Simulation summary

We ran LAK on TiTaMo₂Si₈ (C222) (remark: doubtful: it includes the strain energy of another functional's geometry) and found that its ΔE_f is -0.33 eV atom⁻¹.

When a Nb-for-Ta substitution in HfTa₂C₃ (C2/m) (1 in 10) is calculated with r²SCAN+SOC (remark: doubtful: it includes the strain energy of another functional's geometry), the energy of substitution is 0.10 eV.

Experimentally, LaCuO2 (R-3m) has a = 3.833, c = 17.092 Å (delafossite). We ran DFT-r2SCAN on delafossite LaCuO₂ and found that its lattice constant a is 3.845 Å, its unit-cell parameter c is 16.95 Å, its ρ is 5.383 g cm⁻³, its average nearest-neighbor distance is 1.964 Å and its shortest nearest-neighbor distance is 1.804 Å.

When PrYH6 (P4/mmm) is calculated with DFT-PBE, the volume is 9.2 Å³/atom.

When ScHf3ZrAlN2 (P3m1) is calculated with DFT-PBEsol, the volume is 16.5 Å³/atom.

We ran DFT-PBE on the (110) cubic Rb₂Se surface (5.7 Å film) and found that its ionisation energy is 3.16 eV.

When Ti₄Co₄Sb₃As (P4̄3m) is calculated with DFT-PBE, the arithmetic mean of the Voigt and Reuss shear moduli is 78.14 GPa, the Hill Young's modulus E_H is 198.7 GPa, the max. Γ phonon freq. (computed cell) is 287.1 1/cm, the mixing energy relative to TiCoSb and TiCoAs in the F4̄3m structure is 22.05 meV atom⁻¹, the ν_VRH is 0.272 and the polycrystalline longitudinal sound velocity is 5.846 km s⁻¹.

Experiment gives TiO2 (rutile, P42/mnm) a mean surface energy of 2.2 J/m² (anhydrous surface). We ran Buckingham (force field) on the (100) face of TiO₂(B) (C2/m) (17.6 Å film) and found that its surface energy σ is 1.21 J m-2.

When a sheet of Nb2S2TeSe is calculated with DFT-PBE, the work function is 5.53 eV.

When a sheet of TaS2 is calculated with MACE-MPA-0 (machine-learned potential), the max. Γ phonon freq. (computed cell) is 367.6 1/cm.

When Pd3Pt3Si2Ge (Pm) is calculated with PET-OMat-S (machine-learned potential), the bulk elastic modulus is 182 GPa.

Measurements on Al2SiO5 (P-1) find a band gap of 9.4 eV (kyanite, 300 K, normal-incidence specular reflectance). When kyanite (Al₂SiO₅) (P1̄) is calculated with HSE06@PBE, the calculated width of the largest electronic gap close to E_F is 7.343 eV and the calculated electronic gap between occupied and empty levels is 7.343 eV.